Simulation summary

GGA-PBEsol gives S interstitial at the 1/2⟨111⟩ 71° mixed dislocation in W (space group No. 229) (Burgers vector 1/2⟨111⟩, line along ⟨111⟩, glide plane (110), one defect per 8.2 Å of line) a S nearest-neighbour distance at the dislocation core of 2.26 Å, a net charge of S at the dislocation core from Löwdin population analysis of 0.18 e, a distance r from the core center, most stable site of 1.6 Å and a ΔV/V (Voronoi) of its most favorable site in the clean core of 7.0 %.

GGA-PBEsol predicts that substitutional S on the Mo site at the 1/2⟨111⟩ screw dislocation in Mo (space group No. 229) (Burgers vector 1/2⟨111⟩, line along ⟨111⟩, one defect per 8.1 Å of line) has a nearest-neighbor distance of S in the bulk of 2.65 Å and a Löwdin partial charge of S in bulk material of -0.08 e.

GGA-PBEsol predicts that S solute substituting for Rh at the 60° dislocation with Burgers vector 1/2⟨110⟩ in Rh (space group No. 225) (Burgers vector 1/2⟨110⟩, line along ⟨110⟩, glide plane (111), one defect per 8.0 Å of line) has a S nearest-neighbour distance at the dislocation core of 2.26 Å, a net charge of S at the dislocation core from Löwdin population analysis of 0.05 e, a distance r from the core center, most stable site of 3.0 Å and a ΔV/V (Voronoi) of its most favorable site in the clean core of -2.5 %.